Calculated properties

We ran r²SCAN on the neutral In vacancy in ordered In0.5Ga0.5MnO3 (R3) (40-atom cell) and found that its total magnetic moment per cell is 29 Bohr magnetons and its largest on-site spin moment is 3.543 Bohr magnetons.
We ran rVV10 on O-site P (next to 2 Cd and 2 Sn) in MgCd2Sn3O6 (P1) (1 in 12) (remark: doubtful: it relaxed to a cell whose proportions differ from the given one's by over 8%) and found that its total magnetic moment per cell is 1 Bohr magnetons and its largest on-site spin moment is 0.264 Bohr magnetons.
We ran PBEsol on Ga-site Mn in zinc-blende GaSb (1 in 16) (remark: doubtful) and found that its total magnetic moment per cell is 4 Bohr magnetons.
We ran r2SCAN+D3(BJ)-ATM on O-site H (3-fold site) in LuSeO3F (P2_1/m) (1 in 12) and found that its total magnetic moment per cell is 1 Bohr magnetons.
We ran PBEsol+SOC on Si-site Ru in pyrite-type SiN2 (1 in 16) (remark: doubtful: the moment doesn't fit the electron count, so bands are partly filled on this k-mesh) and found that its total magnetic moment per cell is 1.764 Bohr magnetons, its largest on-site spin moment is 1.189 Bohr magnetons and its maximum absolute site-resolved orbital moment m_orb is 0.393 Bohr magnetons.
We ran r2SCAN+rVV10 on a neutral interstitial Cu atom in BaFeS2O8 (P-3) (36-atom cell) and found that its total magnetic moment per cell is 11 Bohr magnetons and its largest on-site spin moment is 3.325 Bohr magnetons.
When Cd-site Ir in hexagonal CdS (1 in 18) is calculated with SCAN+rVV10, the total magnetic moment per cell is 3 Bohr magnetons and the largest on-site spin moment is 1.741 Bohr magnetons.
We ran HSE06 on Al-site Mn (next to 1 C and 3 N) in Al8C3N4 (R-3m) (1 in 24) (remark: doubtful) and found that its total magnetic moment per cell is 3.83 Bohr magnetons.
We ran TM on Sn-site Fe (3-fold site) in Sn3O4 (P2_1/c) (1 in 12) and found that its total magnetic moment per cell is 4 Bohr magnetons and its largest on-site spin moment is 3.453 Bohr magnetons.
We ran optB88-vdW on Be-site Bi in orthorhombic BeSiN2 (Pna2_1) (1 in 8) and found that its total magnetic moment per cell is 0.985 Bohr magnetons and its largest on-site spin moment is 0.339 Bohr magnetons.
When the neutral Li vacancy in tetragonal antiperovskite Li2HOCl (40-atom cell) is calculated with r2SCAN+D4, the total magnetic moment per cell is 1 Bohr magnetons and the largest on-site spin moment is 0.237 Bohr magnetons.
We ran PBEsol on the neutral P vacancy (next to 4 Al) in ordered Ga0.25Al0.75P (Amm2) (32-atom cell) (remark: doubtful: the moment doesn't fit the electron count, so bands are partly filled on this k-mesh) and found that its total magnetic moment per cell is 0.865 Bohr magnetons and its largest on-site spin moment is 0.056 Bohr magnetons.
We ran HSE06 on a neutral Sb vacancy (8-fold site) in YbMnSb2 (P4/nmm) (32-atom cell) (remark: doubtful; 4f moments left out) and found that its total magnetic moment per cell is 0.250 Bohr magnetons and its largest on-site spin moment is 4.138 Bohr magnetons.
We ran PBEsol on Ge-site W (site 2 of 3) in triclinic CaGe2O5 (1 in 12) (remark: doubtful: the moment doesn't fit the electron count, so bands are partly filled on this k-mesh) and found that its total magnetic moment per cell is 1.889 Bohr magnetons and its largest on-site spin moment is 0.832 Bohr magnetons.
When Zn-site In in Zn3Al2Se6 (R3) (8.33% In) is calculated with LDA (remark: doubtful), the total magnetic moment per cell is 0.499 Bohr magnetons and the largest on-site spin moment is 0.113 Bohr magnetons.
When S substituting for N (site 3 of 3) in Mg3MoN4 (Pmn21) (1 in 16) is calculated with PBEsol, the total magnetic moment per cell is 0.999 Bohr magnetons and the largest on-site spin moment is 0.572 Bohr magnetons.
When a neutral P vacancy (site 4 of 5) in In3Al3P5Sb (Cm) (36-atom cell) is calculated with LDA (remark: doubtful), the total magnetic moment per cell is 0.000 Bohr magnetons and the largest on-site spin moment is 0.000 Bohr magnetons.
When the neutral B vacancy in BaAlBO3F2 (P6_3/m) (48-atom cell) is calculated with r²SCAN, the total magnetic moment per cell is 3 Bohr magnetons and the largest on-site spin moment is 0.853 Bohr magnetons.
When a neutral C vacancy (5-fold site) in RbC (Pnma) (32-atom cell) is calculated with r²SCAN, the total magnetic moment per cell is 2 Bohr magnetons.
When W-site Mn in scheelite-type BaWO4 (I4_1/a) (1 in 4) is calculated with r²SCAN, the total magnetic moment per cell is 1 Bohr magnetons and the largest on-site spin moment is 0.810 Bohr magnetons.
When Al-site Pt in WAlO4 (C2/m) (1 in 8) is calculated with TM (remark: doubtful: the moment doesn't fit the electron count, so bands are partly filled on this k-mesh), the total magnetic moment per cell is 0.889 Bohr magnetons and the largest on-site spin moment is 0.247 Bohr magnetons.
We ran r2SCAN-L on vanadium-site Cu in scheelite-type LuVO4 (1 in 4) and found that its total magnetic moment per cell is 2 Bohr magnetons and its largest on-site spin moment is 0.511 Bohr magnetons.
When a neutral Co antisite on the Mn site (next to 4 Mn and 4 Sb) in inverse Heusler Mn2CoSb (32-atom cell) is calculated with PBEsol (remark: doubtful), the total magnetic moment per cell is 34.01 Bohr magnetons.
When vanadium-site Au in NbVO5 (Pnma) (1 in 4) is calculated with r²SCAN (remark: doubtful), the total magnetic moment per cell is 0.500 Bohr magnetons and the largest on-site spin moment is 0.156 Bohr magnetons.
When P-site Si in LiMnPO5 (P-1) (1 in 4) is calculated with r²SCAN, the total magnetic moment per cell is 1 Bohr magnetons and the largest on-site spin moment is 2.446 Bohr magnetons.
When a neutral Ca antisite on the Cu site in quadruple perovskite CaCu3Mn4O12 (Im-3) (40-atom cell) is calculated with r²SCAN (remark: doubtful: the cells may be in different spin or electronic states, so their differences needn't come from the stated change), the total magnetic moment per cell is 27 Bohr magnetons and the largest on-site spin moment is 2.614 Bohr magnetons.
We ran LDA+U on S-site Sb (next to 1 Cr and 2 In) in a sheet of InCrS3 (1 in 12) (remark: doubtful: the moment doesn't fit the electron count, so bands are partly filled on this k-mesh) and found that its total magnetic moment per cell is 12.33 Bohr magnetons and its largest on-site spin moment is 3.180 Bohr magnetons.
We ran r²SCAN on vanadium-site Cr in scheelite-type ScVO4 (1 in 4) and found that its total magnetic moment per cell is 1 Bohr magnetons and its largest on-site spin moment is 0.840 Bohr magnetons.
When In substituting for Sn in CaSnF6 (Fm-3m) (1 in 4) is calculated with r²SCAN, the total magnetic moment per cell is 1.001 Bohr magnetons and the largest on-site spin moment is 0.125 Bohr magnetons.
When Pb substituting for Sc in ScGeTaO6 (P42nm) (1 in 4) is calculated with LDA (remark: doubtful), the total magnetic moment per cell is 0.499 Bohr magnetons and the largest on-site spin moment is 0.139 Bohr magnetons.
When Ge-site Ta in wurtzite-derived MgGeN2 (1 in 8) is calculated with rMGGAC, the total magnetic moment per cell is 0.926 Bohr magnetons and the largest on-site spin moment is 0.561 Bohr magnetons.
We ran LDA on Zr-site Mg in BaZrO3 (I4/mcm) (1 in 8) (remark: doubtful: the moment doesn't fit the electron count, so bands are partly filled on this k-mesh) and found that its total magnetic moment per cell is 1.005 Bohr magnetons and its largest on-site spin moment is 0.081 Bohr magnetons.